ωB97X-D3(BJ) gives the gas-phase ligand-exchange reaction GaH(C₂H₅)₂ + BH₃ → GaH₂(C₂H₅) + BH₂CH₂CH₃ a Ga–C interatomic distance for the bond that reacts in the first reactant of 1.97 angstrom, a MBO of the reacting Ga–C bond in reactant 1 of 1.01, a Ga partial charge in the first reactant (Hirshfeld scheme) of 0.46 e, a reacting B-H bond distance in reactant 2 of 1.20 angstrom, a Mayer bond order of the reacting B-H bond in the second reactant of 0.98 and a q(B) (Hirshfeld, second reactant) of 0.18 e.
ωB97X-D3(BJ) gives the transition state of the gas-phase ligand exchange Ga(C2H5)3 + SiH3N(CH3)2 → Ga(N(CH3)2)(C2H5)2 + SiH3CH2CH3 (singlet path) a r_Ga–C (breaking bond) of 2.20 angstrom, a Ga–C Mayer BO (bond being broken) of 0.48, a r_Si–N (breaking bond) of 1.94 angstrom, a Si–N Mayer BO (bond being broken) of 0.62, a length of the forming Ga–N bond of 2.00 angstrom and a BO_Mayer(Ga–N) of the forming bond of 0.58.